At the r2SCAN, for the best-conducting or the mean polarisation level, SrHg2 (Imma) (remark: above a zero of ε1 at 2.23 eV that is too damped to count) shows an energy of the first plasmon for the polarisation of highest conductivity or averaged over polarisations of 8.74 eV.
At the r2SCAN, for the best-conducting or the mean polarisation level, BiReO4 (Cmcm) shows an energy of the first plasmon for the polarisation of highest conductivity or averaged over polarisations of 2.02 eV.
According to r2SCAN, for the best-conducting or the mean polarisation, CaZn2Ge2 (I4/mmm) (remark: above a zero of ε1 at 0.94 eV that is too damped to count) has an energy of the first plasmon for the polarisation of highest conductivity or averaged over polarisations of 14.25 eV.
According to r2SCAN, for the best-conducting or the mean polarisation, LiCaAu2 (Fm-3m) (remark: above a zero of ε1 at 1.39 eV that is too damped to count) has an energy of the first plasmon for the polarisation of highest conductivity or averaged over polarisations of 11.20 eV.
At the r2SCAN+rVV10, for the best-conducting or the mean polarisation level, NiPo2 (P-3m1) shows an energy of the first plasmon for the polarisation of highest conductivity or averaged over polarisations of 17.35 eV.
According to r2SCAN+rVV10, for the best-conducting or the mean polarisation, Tl2InTe2Se2 (P-4m2) has an energy of the first plasmon for the polarisation of highest conductivity or averaged over polarisations of 12.52 eV.
According to r2SCAN, for the best-conducting or the mean polarisation, MgAlSi (Pnma) (remark: above a zero of ε1 at 1.96 eV that is too damped to count) has an energy of the first plasmon for the polarisation of highest conductivity or averaged over polarisations of 15.64 eV.
At the PBEsol, for the best-conducting or the mean polarisation level, RbZr3C2O2 (P6_3/mmc) (wavelength: 633, thickness: 10) shows an energy of the first plasmon for the polarisation of highest conductivity or averaged over polarisations of 1.26 eV and an interband onset energy (interband ε₂ = 1, best-conducting or average polarisation) of 1.36 eV.
According to r2SCAN, for the best-conducting or the mean polarisation, Li2In3 (I4_1/amd) has an energy of the first plasmon for the polarisation of highest conductivity or averaged over polarisations of 1.61 eV.
According to r2SCAN, for the best-conducting or the mean polarisation, LiCa3Al8 (P-4m2) has an energy of the first plasmon for the polarisation of highest conductivity or averaged over polarisations of 13.35 eV.
At the r2SCAN, for the best-conducting or the mean polarisation level, BaTaS3 (P63/mmc) shows an energy of the first plasmon for the polarisation of highest conductivity or averaged over polarisations of 1.45 eV.
At the r2SCAN+rVV10, for the best-conducting or the mean polarisation level, Ta4CoSi (P4/mcc) shows an energy of the first plasmon for the polarisation of highest conductivity or averaged over polarisations of 21.41 eV.
At the r2SCAN, for the best-conducting or the mean polarisation level, Y4Ni2Zn3 (P2/m) shows an energy of the first plasmon for the polarisation of highest conductivity or averaged over polarisations of 13.20 eV.
According to r2SCAN, for the best-conducting or the mean polarisation, MgPtP (F-43m) (remark: above a zero of ε1 at 2.21 eV that is too damped to count) has an energy of the first plasmon for the polarisation of highest conductivity or averaged over polarisations of 18.21 eV.
At the PBE, for the best-conducting or the mean polarisation level, K2Au (Fm-3m) (wavelength: 633, thickness: 10) shows an energy of the first plasmon for the polarisation of highest conductivity or averaged over polarisations of 2.46 eV.
At the r2SCAN, for the best-conducting or the mean polarisation level, AgSn5As3P (R3m) shows an energy of the first plasmon for the polarisation of highest conductivity or averaged over polarisations of 15.90 eV.